| Compound | Symmetry | Theory | Result | measured |
|---|---|---|---|---|
| LiPt2Al | P2_1 | r2SCAN | volume 14 Å^3/atom | - |
| CuIn2Si2N5 | Pbcm | r2SCAN | formation energy per atom -0.5 eV per atom | - |
| FeZrF6 | P-1 | r²SCAN+U | formation energy per atom -3.5 eV per atom | - |
| LaMnFeCrN4 | I-4 | r2SCAN | maximum on-site magnetic moment 3.15 μB; volume magnetization μ0M 0.24 T; unsigned degree of spin polarisation at EF 100 %; magnetic energy difference ΔE = E_other − EFM (lowest-energy other order) -131 meV per magnetic atom | - |
| InSe | C2/m | r²SCAN+rVV10 | formation energy per atom -0.6 eV per atom | InSe (phase not stated): formation enthalpy -28 kcal/mol (298 K) |
| CuRuO3 | P2_1/c | r2SCAN | maximum on-site magnetic moment 0.86 μB; volume magnetization μ0M 0.00 T | - |
| LiCdBi | F-43m | r²SCAN+D4 | bulk elastic modulus 38 GPa | - |
| CaLaTiNbO6 | Cc | r2SCAN | volume 12 Å^3/atom | - |
| PdCuC | P3 | r2SCAN | formation energy per atom 0.0 eV per atom | - |
| NiHfSe4 | P-1 | r²SCAN+rVV10 | net spin moment 0.0 μB/atom | - |
| V5Ni | Cmmm | r2SCAN | volume 13 Å^3/atom | - |
| Pd2VO6 | P4_2/mnm | HSE06 | calculated minimum direct band gap 1.41 eV | - |